With GFN1-xTB (tight binding), we obtain for neutral H in an interstitial position in MoTiS₄ (space group P6̄m2) (cell size N_atoms = 24) a N(E) within ~0.4 eV of EF of 0.260 states/eV per atom.
Calculations on a neutral Si vacancy (site 1 of 4) in CoNi3Si8 (space group C2/m) (36-atom cell) with r²SCAN yield a N(E) within ~0.4 eV of EF of 0.206 states/eV per atom.